formula  theory  remark  two-dimensional carrier density n<sub>2D</sub> [10¹²/cm²]  smallest out-of-plane buckling of a nitride atomic layer [Å]  depth of the two-dimensional electron gas [Å]  subband spacing [eV]
TiC on nitride planes Al·Al·Al·Al·Al·Al·Al·Al·Al·Al on GaN at −1% strain, In in channel plane 2  Ours   (PBE)  planes in order from the GaN  7.14  0.60  3.89  0.876